Calculated properties

crystal & symmetry & system & theory & remark & result \\
\hline
Ge2PbSeTe2 & P1, #1 & - & PET-OMat-S (machine-learned potential) & without LO-TO splitting & highest-frequency Γ mode without LO–TO splitting 178 cm^-1 \\
Ag2CdSc & Fm-3m, #225 & - & LDA & - & density of states N(E) averaged over approximately EF ± 0.2 eV 0.682 states/eV per atom; mean Fermi velocity ⟨vF⟩ 4.957 10⁵ m/s \\
CdZnSe2 & P3m1 & +1.5% uniaxial strain along [0001] & GGA-PBEsol & - & directionally averaged hole effective mass (harmonic mean) 0.181 m0; E_strained − E_unstrained 1.416 meV/atom; uniaxial stress σ (positive in tension) 1.260 GPa \\
SrZn2Sb2 & P-3m1 & at 2 GPa & GGA-PBEsol & - & volume strain εV -3.787 % \\